Simulation summary

Compound, System, Theory, Remark, "Effective coordination number in cation layer 1, counted from the surface with the higher vacuum level", "Effective coordination number in cation layer 2, counted from the surface with the higher vacuum level", "Effective coordination number in cation layer 3, counted from the surface with the higher vacuum level", "Effective coordination number in cation layer 4, counted from the surface with the higher vacuum level", "Effective coordination number in cation layer 5, counted from the surface with the higher vacuum level", "Effective coordination number in cation layer 6, counted from the surface with the higher vacuum level"
a free-standing (011) film of 8 cation layers cut from monoclinic (P21/c) Hf0.5Zr0.5O2, "Hf and Zr in alternate planes, with 1 HF taken up on each face per 38 Å² cell", r2SCAN+rVV10, not checked against measurements; sensitive to the arrangement of H, 5.8, 6.7, 6.8, 6.7, 6.7, 6.8